First-principles data

| Crystal | System | Method | Remark | Result |
|---|---|---|---|---|
| amorphous indium gallium zinc oxide with an atomic ratio of In:Ga:Zn = 1:2:1 | Zn atom (neighbours O at 1.90, 1.93 and 2.01 Å; nearest metal Ga at 3.18 Å; 2.15 Å from the defect) at an O vacancy holding one H (charge 0; as H on metal; the missing O was bonded to 1 In, 1 Ga and 1 Zn; nearest metals Ga at 1.8 Å, Zn at 2.2 Å, In at 2.5 Å, Zn at 3.2 Å and Ga at 3.2 Å) | LAK on r2SCAN geometries | a learned potential made the glass; this form is never the stable one in HSE06 | Ns↑ − Ns↓ in the atom's PAW sphere 0.007 electrons; p contribution to the atom's net spin in its projector augmented-wave (PAW) sphere 0.013 electrons; nd↑ − nd↓ in the atom's PAW sphere 0.011 electrons |
| α-cristobalite SiO2(101) with 4.9 single silanols per nm² | reaction O-H* + Ge2H6 → O-GeH3* + GeH4 (first ligand exchange; GeH3 = germyl), 1.63 nm² cell | RPBE//r2SCAN+rVV10 | r2SCAN+rVV10 missed its lab check on barriers | E_act (adsorbed reactants → TS) 1.85 eV; transition-state energy relative to the separated reactants 2.12 eV; reverse barrier from the adsorbed products 1.78 eV; effective barrier with desorption included (largest climb from any state to a later one along the reaction path) 2.12 eV |
| amorphous indium gallium zinc oxide with an atomic ratio of In:Ga:Zn = 1:4:1 | O atom (bonded to 2 Ga and 1 Zn; 2.76 Å from the defect) at interstitial H (charge -1; as a hydroxyl; nearest metals Ga at 2.5 Å, Zn at 2.5 Å, Ga at 2.5 Å, Ga at 2.5 Å and Ga at 2.7 Å) | HSE06 on r2SCAN geometries | such values missed their lab check; a learned potential made the glass; metals trap two of the electrons, and in HSE06 such forms are almost never as stable as charge +1; includes a lasting rearrangement of the glass | oxygen-17 quadrupolar coupling C_Q 4.87 MHz |
| AlN:Mg,Mo (37.5 and 12.5 cat%, respectively), layered hexagonal structure with the layers fixed flat | fully relaxed, single Al₂₄Mg₁₈Mo₆N₄₈ SQS | HSE06 on r2SCAN+rVV10 geometries | not checked against measurements; an electronic state is unsure | E_VBM − E_VBM(wurtzite), aligned at the anions -0.24 eV; shift of the conduction band minimum from its wurtzite-phase value, referenced to the anions -0.08 eV |